DFT results

When the gas-phase dissociative ionization e⁻ + SeMe(SiH3) → Se(SiH3)⁺ + CH3 + 2 e⁻ is calculated with ωB97M-V//ωB97X-D3(BJ) (remark: not checked against measurements), the thermochemical threshold energy at 0 K is 11.70 eV. When the reaction [C5H13O2Si]* + Hf(NMe2)4 → NMe2* + [C5H13O2Si]Hf(NMe2)3* (Hf(NMe2)4 = tetrakis(dimethylamido)hafnium) at a full inhibitor layer of trimethoxy(propyl)silane (bound by Si(nPr)(OMe)3 + H* → SiC5H13O2* + CH4O; 2.3 per nm²) on hydroxylated m-ZrO$_{2}$($\bar{1}$11) with 4.5 × 10¹⁴ bridging OH/cm² (1.33 nm² supercell) is calculated with optB88-vdW//r²SCAN+rVV10 (remark: not checked against measurements; from a constrained structure, not a true saddle), the transition-state energy (relative to the separated reactants) is 3.17 eV and the activation barrier (from the adsorbed state) is 3.97 eV. We ran B2GP-PLYP-D3(BJ)//ωB97X-D3(BJ) on the gas-phase ion-pair formation e⁻ + SiMe(NCO) → SiMe⁺ + NCO⁻ + e⁻ (remark: not checked against measurements) and found that its thermochemical threshold energy at 0 K is 8.26 eV. When the etch reaction 1/2 Cu2O(s) + HCOOH(g) → Cu(HCOO)(g) + 0.5 H2O(g) of Cu$_{2}$O bulk in Pn-3m is calculated with rev-vdW-DF2//r²SCAN+rVV10 (remark: only r2SCAN+rVV10 has a lab check's verdict), the overall reaction energy per atom removed is 2.26 eV.